DFT results

## Sc₂Pt₁₀SiGe in I4/mmm, no. 139
r²SCAN results
volume per atom: 15.9 Å^3/atom

## ScZrF6 in Fm-3m, Lu substituting for Zr, 1 in 4
r²SCAN results
a-axis lattice constant: 8.277 angstrom
⟨d_NN⟩ (dopant site, 6-fold coordination): 2.124 angstrom
atomic volume change ΔΩ/Ω_0: 0.655 %